Tl4SnSe3S [No. 9]
functional: HSE
theoretical lowest direct bandgap: 1.85 eV

Rb2K5Br7 [No. 71]
functional: r²SCAN
E_f: -1.96 eV atom⁻¹

CeRhSi [No. 62]
functional: r²SCAN
mass density: 8.13 g/cc
energy relative to competing phases: 1 meV atom⁻¹
cohesive energy Ec: 5.70 eV atom⁻¹

MnCl3 [No. 148]
functional: r2SCAN+U
net magnetic moment μ: 1.00 μB/atom